{"compound": "native cobalt oxide, modelled as wurtzite CoO(0001) with 5.7 bridging OH/nm²", "system": "reaction O-[C3H9Si]* + Hf(NMe2)4 → O-Hf(NMe2)3* + [C3H9Si]NMe2 (Hf(NMe2)4 = tetrakis(dimethylamido)hafnium) at a full inhibitor layer of (dimethylamino)trimethylsilane (bound by SiMe3(NMe2) + H* → SiC3H9* + C2H7N; 2.8 per nm²), less one molecule per cell,, A = 1.40 nm², P = 10 Pa", "method": "transition-state theory on HSE06-D3(BJ)//r2SCAN+rVV10", "remark": "not checked against measurements; with estimated vibrations", "lg(k/s⁻¹) for the reaction starting from the adsorbed state, 250 °C": 2.2}
{"compound": "bare Ru(0001)", "system": "reaction CoCp2 → Co(C5H5)* + C5H5* (CoCp2 = bis(cyclopentadienyl)cobalt) at a full inhibitor layer of butanethiol (bound by BuSH → C4H9S* + ½ H2; 5.7 per nm²), less one molecule per cell,, 1.57 nm² cell", "method": "r2SCAN+rVV10", "remark": "not checked against measurements; from a constrained structure, not a true saddle; the true top may be higher", "transition-state energy relative to the separated reactants [eV]": 0.88, "barrier height measured from the adsorbed state [eV]": 1.41, "ΔETS = ETS(with inhibitor) − ETS(without inhibitor), best site on each surface [eV]": 2.43}
{"compound": "bare cubic TaN(100), distorted", "system": "reaction Hf(NMe2)4 → Hf(NMe2)3* + NMe2* (Hf(NMe2)4 = tetrakis(dimethylamido)hafnium) at a full inhibitor layer of (dimethylamino)trimethylsilane (bound by SiMe3(NMe2) → SiC5H14N* + ½ H2; 1.9 per nm²), A = 1.54 nm², P = 10 Pa", "method": "transition-state theory on optB88-vdW//r2SCAN+rVV10", "remark": "not checked against measurements; from a constrained structure, not a true saddle; its electronic state is in doubt; the ideal slab's distortion is peculiar to this cell; the top is only an upper limit; the top may be a constrained point on the way into the layer; the top of the way in, as none of the reaction's own was located; with estimated vibrations", "lg(k/s⁻¹) for the reaction starting from the adsorbed state, 250 °C": -0.8}
{"compound": "clean (110) surface of molybdenum", "system": "reaction MoF6 → MoF4* + F* + F* at a full inhibitor layer of trimethoxy(propyl)silane (bound by Si(nPr)(OMe)3 → SiC5H13O2* + CH2O* + ½ H2; 2.0 per nm²), less one molecule per cell,, A = 1.54 nm², P = 10 Pa", "method": "transition-state theory on rev-vdW-DF2//r2SCAN+rVV10", "remark": "not checked against measurements; an upper limit; its electronic state is in doubt; with estimated vibrations", "log10(net TOF / s⁻¹) at 250 °C, without competing reactions": 4.2, "log10(net TOF / s⁻¹) at 400 °C, without competing reactions": 4.1, "log10(net TOF / s⁻¹) at 550 °C, without competing reactions": 4.1}